First-principles data

Compound & Space group & System & Theory & Result \\
\hline
LiScAgAl & No. 216 & - & GGA-PBEsol & min. optical phonon freq. at Γ (imag. as negative) 182.6 cm-1 \\
Ag2Ga2STe3 & No. 5 & under an applied pressure of 3 GPa & GGA-PBEsol & min. optical phonon freq. at Γ (imag. as negative) 31.46 cm-1 \\
Pb3GeSi6 & No. 160 & - & GGA-PBEsol & min. optical phonon freq. at Γ (imag. as negative) 26.60 cm-1 \\
Ti2Ag3 & No. 12 & - & HSE & min. optical phonon freq. at Γ (imag. as negative) 103.5 cm-1 \\
Mg2SeTe & No. 160 & - & GGA-PBEsol & min. optical phonon freq. at Γ (imag. as negative) 44.10 cm-1 \\
Cs2HfCl4Br2 & No. 12 & - & r2SCAN+D3(BJ) & min. optical phonon freq. at Γ (imag. as negative) 39.16 cm-1; one-third of the trace of the high-frequency dielectric tensor 3.049; isotropically averaged refractive index n(λ → ∞) 1.746 \\
wadsleyite (Mg2SiO4) & - & - & SevenNet-l3i5 (machine-learned potential) & min. optical phonon freq. at Γ (imag. as negative) 173.9 cm-1 \\
Bi2ZrO5 & No. 36 & - & r²SCAN & min. optical phonon freq. at Γ (imag. as negative) 49.57 cm-1; one-third of the trace of the high-frequency dielectric tensor 4.784; isotropically averaged refractive index n(λ → ∞) 2.187 \\
Cd7Se6Te & R3m & - & r²SCAN & min. optical phonon freq. at Γ (imag. as negative) 17.82 cm-1 \\
TiCrC2 & No. 160 & fixed TiMoC2 cell & HSE & min. optical phonon freq. at Γ (imag. as negative) 211.9 cm-1 \\
Cd3STe2 & No. 44 & -3% (001) biaxial strain & Stillinger-Weber (force field) & min. optical phonon freq. at Γ (imag. as negative) 67.77 cm-1 \\
RbSrAs & P4/nmm & - & r²SCAN & min. optical phonon freq. at Γ (imag. as negative) 28.18 cm-1 \\
Mg2ZnCdSe4 & No. 8 & - & GGA-PBEsol & min. optical phonon freq. at Γ (imag. as negative) 42.37 cm-1; one-third of the trace of the high-frequency dielectric tensor 5.964; isotropically averaged refractive index n(λ → ∞) 2.442 \\
HgIn4As4Se & R3m & - & PET-OMat-S (machine-learned potential) & min. optical phonon freq. at Γ (imag. as negative) 22.25 cm-1 \\
SrCa5P3At3 & No. 8 & under an applied pressure of 3 GPa & r²SCAN & min. optical phonon freq. at Γ (imag. as negative) 59.34 cm-1; one-third of the trace of the high-frequency dielectric tensor 5.931; isotropically averaged refractive index n(λ → ∞) 2.435 \\
YCu2Ga2 & No. 139 & - & r²SCAN & min. optical phonon freq. at Γ (imag. as negative) 99.60 cm-1 \\